First-principles data

Crystal & Method & Remark & Dielectric constant κ (static) \\
\hline
amorphous In$_{0.78}$Ge$_{0.22}$O$_{1.61}$ & r2SCAN & a learned potential made the glass & 14.136 \\